Within r²SCAN+rVV10, MoP (0001) on top of Y2MoO6 (110) (remark: this method failed a lab check: work of separation) is found to have a work of separation of 1.96 J/m².
the In (101)–WSi-terminated W5Si3-structured W5Si3 (110) interface was studied in r²SCAN+rVV10, where its work of separation equals 2.39 J/m², its work of adhesion (at most twice the metal's surface energy) equals 1.03 J/m², its contact angle equals 0 degrees and its spacing equals 2.27 Å.
the TiN (001)–Ca-terminated orthorhombic perovskite-structured CaZrO3 (010) interface was studied in r²SCAN+rVV10 (remark: this method failed a lab check: a work of adhesion's change between two substrates), where its work of separation equals 1.01 J/m², its work of adhesion (at most twice the metal's surface energy) equals 1.01 J/m² and its contact angle equals 116 degrees.
Within r²SCAN+rVV10, Ni3Sn4 (20-1) on top of Ac (111) is found to have a work of separation of 2.48 J/m², a shortest distance across of 2.87 Å and a contact potential of 1.30 eV.